First-principles data

- Mo$_4$FeCoB$_4$ (space group P4/m): PBEsol (remark: doubtful: it includes the strain energy of another functional's geometry) formation energy from the elements -0.5 eV/atom
- ordered ZnSe$_{0.2}$Te$_{0.8}$ (space group R3m): PET-MAD-S 1.6 (machine-learned potential) formation energy from the elements -0.6 eV/atom